{"compound": "gaseous Fe(acac)3", "system": "acac: acetylacetonato", "method": "PBE0-D3(BJ)", "remark": "a ground state's spin is unsure", "energy of the doublet relative to the sextet [kJ/mol]": 64.7, "energy of the quartet relative to the sextet [kJ/mol]": 78.9}